Nb5Ge2P (space group I4/mcm) / r2SCAN meta-GGA / cell volume per atom: 16 Å^3/atom